Simulation summary

[r²SCAN] VN (vanadium mononitride) (P-6m2, No. 187), Zr diffusing by the vacancy mechanism, substitutional on the V site, paired with a V vacancy, chemical potentials limited by the elemental phases or spontaneous vacancy formation, competing compounds neglected (remark: this method missed its lab check; a structure wasn't relaxed in its final electronic state; diffusion in real samples may be far faster): activation energy for diffusion including vacancy formation in the vanadium-rich limit = 6.36 eV, activation energy for diffusion including vacancy formation in the nitrogen-rich limit = 3.65 eV
[RPBE on r2SCAN geometries] Nb (niobium metal) (Im-3m, No. 229), La diffusing by the vacancy mechanism, substitutional on the Nb site, paired with V_Nb (remark: the same calculation in r2SCAN missed its lab check on differences between solutes): Ea for diffusion, equilibrium cv = 2.71 eV, Ea for diffusion at constant cv = 0.10 eV
[r²SCAN] MoN (molybdenum mononitride) (Pnma, No. 62), Pt diffusing by the vacancy mechanism, on the Mo site, paired with a V_Mo, axes b < c < a, rich limits from the pure elements or spontaneous vacancy formation, competing phases ignored (remark: this method missed its lab check; the perfect host can distort, which makes this less sure; a structure wasn't relaxed in its final electronic state; diffusion in real samples may be far faster): activation energy for diffusion including vacancy formation in the molybdenum-rich limit = 2.99 eV, activation energy for diffusion including vacancy formation in the nitrogen-rich limit = 1.97 eV
[RPBE on r2SCAN geometries] NiSi2 (nickel disilicide) (Fm-3m, No. 225), Li diffusing by the vacancy mechanism, at a Si lattice site with a paired Si vacancy, rich limits bounded by the pure elements or by spontaneously forming vacancies, no competing compounds included (remark: the same calculation in r2SCAN missed its lab check; may not be converged with the cell's size; an upper bound; diffusion in real samples may be far faster): activation energy for diffusion including vacancy formation in the nickel-rich limit = 1.61 eV, activation energy for diffusion including vacancy formation in the silicon-rich limit = 2.08 eV
[optB86b-vdW on r2SCAN geometries] RhAl (Pm-3m), Au migration by the vacancy mechanism, on Rh's site, paired with a vacancy of Rh, rich limits set by the pure elements or spontaneous vacancies, ignoring other compounds (remark: the same calculation in r2SCAN missed its lab check; an upper bound; diffusion in real samples may be far faster): activation energy for diffusion including vacancy formation in the rhodium-rich limit = 4.75 eV, activation energy for diffusion including vacancy formation in the aluminum-rich limit = 3.02 eV
[r²SCAN] Ni2Al3 (P-3m1), Zn migration by the vacancy mechanism, on Al's site, paired with a vacancy of Al, rich limits set by the pure elements or spontaneous vacancies, ignoring other compounds (remark: this method missed its lab check; an upper bound; diffusion in real samples may be far faster): activation energy for diffusion including vacancy formation in the nickel-rich limit = 2.95 eV, activation energy for diffusion including vacancy formation in the aluminum-rich limit = 4.01 eV
[RPBE on r2SCAN geometries] Ni3Si (trinickel silicide) (Pm-3m, No. 221), Mn diffusing by the vacancy mechanism, at a Ni lattice site with a paired Ni vacancy, rich limits bounded by the pure elements or by spontaneously forming vacancies, no competing compounds included (remark: the same calculation in r2SCAN missed its lab check; an upper bound; diffusion in real samples may be far faster): activation energy for diffusion including vacancy formation in the nickel-rich limit = 2.33 eV, activation energy for diffusion including vacancy formation in the silicon-rich limit = 1.76 eV
[r²SCAN] HfC (Fm-3m), Ga migration by the vacancy mechanism, on C's site, paired with a vacancy of C, rich limits set by the pure elements or spontaneous vacancies, ignoring other compounds (remark: this method missed its lab check; diffusion in real samples may be far faster): activation energy for diffusion including vacancy formation in the hafnium-rich limit = 3.27 eV, activation energy for diffusion including vacancy formation in the carbon-rich limit = 4.72 eV
[RPBE on r2SCAN geometries] Hf (hafnium) (P63/mmc, No. 194), Be diffusing by the vacancy mechanism, substitutional on the Hf site, paired with V_Hf (remark: the same calculation in r2SCAN missed its lab check on differences between solutes): Ea for diffusion, equilibrium cv = 3.05 eV, Ea for diffusion at constant cv = 0.80 eV
[r²SCAN] RuSi (Pm-3m), Li migration by the vacancy mechanism, on Ru's site, paired with a vacancy of Ru, rich limits set by the pure elements or spontaneous vacancies, ignoring other compounds (remark: this method missed its lab check; an upper bound; sensitive to the numerical settings; diffusion in real samples may be far faster): activation energy for diffusion including vacancy formation in the ruthenium-rich limit = 4.82 eV, activation energy for diffusion including vacancy formation in the silicon-rich limit = 4.55 eV
[PBEsol on r2SCAN geometries] HfN (hafnium mononitride) (Fm-3m, No. 225), Sn diffusing by the vacancy mechanism, at a N lattice site with a paired N vacancy, rich limits bounded by the pure elements or by spontaneously forming vacancies, no competing compounds included (remark: the same calculation in r2SCAN missed its lab check; diffusion in real samples may be far faster): activation energy for diffusion including vacancy formation in the hafnium-rich limit = 2.92 eV, activation energy for diffusion including vacancy formation in the nitrogen-rich limit = 4.82 eV
[r²SCAN] TaC (tantalum monocarbide) (Fm-3m, No. 225), Bi diffusing by the vacancy mechanism, at a C lattice site with a paired C vacancy, rich limits bounded by the pure elements or by spontaneously forming vacancies, no competing compounds included (remark: this method missed its lab check; may not be converged with the cell's size; diffusion in real samples may be far faster): activation energy for diffusion including vacancy formation in the tantalum-rich limit = 3.48 eV, activation energy for diffusion including vacancy formation in the carbon-rich limit = 4.11 eV
[optB86b-vdW on r2SCAN geometries] Al3Sc (scandium trialuminide) (Pm-3m, No. 221), Bi diffusing by the vacancy mechanism, at an Al lattice site with a paired Al vacancy, rich limits bounded by the pure elements or by spontaneously forming vacancies, no competing compounds included (remark: the same calculation in r2SCAN missed its lab check; diffusion in real samples may be far faster): activation energy for diffusion including vacancy formation in the aluminum-rich limit = 1.98 eV, activation energy for diffusion including vacancy formation in the scandium-rich limit = 1.34 eV
[optB86b-vdW on r2SCAN geometries] Ti (titanium) (P63/mmc, No. 194), Rh diffusing by the vacancy mechanism, substitutional on the Ti site, paired with V_Ti (remark: the same calculation in r2SCAN missed its lab check on differences between solutes; a lower path may be missing): Ea for diffusion, equilibrium cv = 2.65 eV, Ea for diffusion at constant cv = 0.47 eV
[PBEsol on r2SCAN geometries] Mo2C (dimolybdenum carbide) (Pbcn, No. 60), Sb diffusing by the vacancy mechanism, on the Mo site, paired with a V_Mo, axes a < c < b, rich limits from the pure elements or spontaneous vacancy formation, competing phases ignored (remark: the same calculation in r2SCAN missed its lab check; diffusion in real samples may be far faster): activation energy for diffusion including vacancy formation in the molybdenum-rich limit = 5.06 eV, activation energy for diffusion including vacancy formation in the carbon-rich limit = 4.75 eV
[RPBE on r2SCAN geometries] RuAl (Pm-3m), In migration by the vacancy mechanism, on Ru's site, paired with a vacancy of Ru, rich limits set by the pure elements or spontaneous vacancies, ignoring other compounds (remark: the same calculation in r2SCAN missed its lab check; an upper bound; diffusion in real samples may be far faster): activation energy for diffusion including vacancy formation in the ruthenium-rich limit = 3.65 eV, activation energy for diffusion including vacancy formation in the aluminum-rich limit = 2.38 eV
[RPBE on r2SCAN geometries] TiSi (Pnma), Ag migration by the vacancy mechanism, on Si's site, paired with a vacancy of Si, axes b < c < a, rich limits set by the pure elements or spontaneous vacancies, ignoring other compounds (remark: the same calculation in r2SCAN missed its lab check; an upper bound; diffusion in real samples may be far faster): activation energy for diffusion including vacancy formation in the titanium-rich limit = 3.82 eV, activation energy for diffusion including vacancy formation in the silicon-rich limit = 5.30 eV
[optB86b-vdW on r2SCAN geometries] ScAl (Pm-3m, No. 221), Ge diffusing by the vacancy mechanism, at an Al lattice site with a paired Al vacancy, rich limits bounded by the pure elements or by spontaneously forming vacancies, no competing compounds included (remark: the same calculation in r2SCAN missed its lab check; the whole cell distorts, so it may depend on the cell's size; an upper bound; diffusion in real samples may be far faster): activation energy for diffusion including vacancy formation in the scandium-rich limit = 2.74 eV, activation energy for diffusion including vacancy formation in the aluminum-rich limit = 3.69 eV
[optB86b-vdW on r2SCAN geometries] Ni2Si (dinickel silicide) (Pnma, No. 62), Ag diffusing by the vacancy mechanism, Ni-site species + V_Ni pair, cell setting b < a < c, chemical-potential range cut off by elemental precipitation or spontaneous vacancies, stability against other compounds not imposed (remark: the same calculation in r2SCAN missed its lab check; diffusion in real samples may be far faster): activation energy for diffusion including vacancy formation in the nickel-rich limit = 2.17 eV, activation energy for diffusion including vacancy formation in the silicon-rich limit = 1.36 eV
[optB86b-vdW on r2SCAN geometries] Ti2N (P42/mnm), Na migration by the vacancy mechanism, on Ti's site, paired with a vacancy of Ti, rich limits set by the pure elements or spontaneous vacancies, ignoring other compounds (remark: the same calculation in r2SCAN missed its lab check; diffusion in real samples may be far faster): activation energy for diffusion including vacancy formation in the titanium-rich limit = 5.86 eV, activation energy for diffusion including vacancy formation in the nitrogen-rich limit = 3.69 eV
[optB86b-vdW on r2SCAN geometries] ZrSi2 (Cmcm), La migration by the vacancy mechanism, on Si's site, paired with a vacancy of Si, axes c < a < b, rich limits set by the pure elements or spontaneous vacancies, ignoring other compounds (remark: the same calculation in r2SCAN missed its lab check; diffusion in real samples may be far faster): activation energy for diffusion including vacancy formation in the zirconium-rich limit = -0.37 eV, activation energy for diffusion including vacancy formation in the silicon-rich limit = 0.64 eV
[PBEsol on r2SCAN geometries] Ti2AlN (P63/mmc, No. 194), Y diffusing by the vacancy mechanism, substitutional on the Al site, paired with V_Al (remark: the same calculation in r2SCAN missed its lab check; an upper bound; diffusion in real samples may be far faster): diffusion activation energy at the equilibrium vacancy concentration, bulk Al reference = 3.58 eV
[RPBE on r2SCAN geometries] TiC (titanium monocarbide) (Fm-3m, No. 225), Fe diffusing by the vacancy mechanism, at a Ti lattice site with a paired Ti vacancy, rich limits bounded by the pure elements or by spontaneously forming vacancies, no competing compounds included (remark: the same calculation in r2SCAN missed its lab check; an upper bound; a lower path may be missing; diffusion in real samples may be far faster): activation energy for diffusion including vacancy formation in the titanium-rich limit = 9.10 eV, activation energy for diffusion including vacancy formation in the carbon-rich limit = 8.60 eV
[PBEsol on r2SCAN geometries] Mo3Si (trimolybdenum silicide) (Pm-3n, No. 223), Sn diffusing by the vacancy mechanism, at a Mo lattice site with a paired Mo vacancy, rich limits bounded by the pure elements or by spontaneously forming vacancies, no competing compounds included (remark: the same calculation in r2SCAN missed its lab check; an upper bound; diffusion in real samples may be far faster): activation energy for diffusion including vacancy formation in the molybdenum-rich limit = 4.21 eV, activation energy for diffusion including vacancy formation in the silicon-rich limit = 3.72 eV